{"compound": "MgCu3", "space_group": "#160", "system": "(0001) face", "method": "DFT-r2SCAN", "remark": "on the first side of (0001), C nearest to Cu, O to Mg", "barrier to splitting gaseous CO2 in r2SCAN [eV]": 0.11}
{"compound": "Ir3In6Te", "space_group": "Fmm2", "system": "(100) surface", "method": "DFT-r2SCAN", "remark": "on (100), C next to Ir, O to In", "barrier to splitting gaseous CO2 in r2SCAN [eV]": 0.34, "barrier to splitting adsorbed CO2 in r2SCAN [eV]": 0.68, "transition-state energy for splitting CO2 in r2SCAN [eV]": 0.34, "energy of CO2's fragments side by side in r2SCAN [eV]": -0.84}